a-LaAlO₃, reaction La-O + H2 → La-H + H-O of one molecule with one La-O bond, at one 2.4 Å bond picked for a low transition state, with the attacked La bonded to 7 O, and the leaving O to 1 Al and 2 La at angles of 102° and 125° to the bond, before the molecule comes by r2SCAN+rVV10 (remark: a learned potential made the glass) -> attacked-La Bader charge 2.18 e, QTAIM charge of the leaving O atom -1.51 e
tetragonal SrTiO₃(001) with SrO termination, initially bare, after uptake of 9.9 HF/nm², cell area 1.21 nm² by r2SCAN+rVV10 (remark: a rebuilt layer, which a real surface needn't reach) -> mean Bader charge before the modification, lifted surface O bonded to 2 H of the added atoms -1.39 e, mean Bader charge on the modified surface, lifted O bonded to 2 added H -1.27 e, mean interatomic distance r(O–Sr) in the unmodified structure for back bonds that remain intact when surface O binds 2 added H and is lifted 2.755 Å, average post-modification O–Sr bond distance over the unbroken backbonds of lifted surface O coordinated to 2 added H 2.688 Å
gaseous CoCl2(OMe2), name: dichloro(dimethyl ether)cobalt by G0W0@ωB97X-D3(BJ)//ωB97X-D3(BJ) (remark: not checked against measurements) -> binding energy of occupied level 7 counted down from the HOMO, degenerate levels counted once 11.2 eV, binding energy of occupied level 8 counted down from the HOMO, degenerate levels counted once 11.4 eV, binding energy of occupied level 9 counted down from the HOMO, degenerate levels counted once 11.7 eV, binding energy of occupied level 10 counted down from the HOMO, degenerate levels counted once 11.8 eV, binding energy of occupied level 11 counted down from the HOMO, degenerate levels counted once 11.9 eV, binding energy of occupied level 12 counted down from the HOMO, degenerate levels counted once 12.1 eV
OH-terminated α-cristobalite SiO₂(101) with 4.9 OH nm⁻² as single silanols, reaction O-As(NMe2)2* + H2O → O-As(NMe2)(OH)* + HNMe2 (co-reactant's ligand exchange; following O-H* + As(NMe2)3 → O-As(NMe2)2* + HNMe2; the grafted As is bonded to one O of the surface), simulation cell of area 1.63 nm² by HSE06-D3(BJ)//r2SCAN+rVV10 with a ωB97M-V cluster correction (remark: r2SCAN+rVV10 missed its lab check on barriers) -> ΔE‡ relative to the adsorbed reactants 1.18 eV, saddle-point energy relative to the reactant asymptote 0.45 eV, reverse activation barrier Ea,r with respect to the adsorbed products 0.05 eV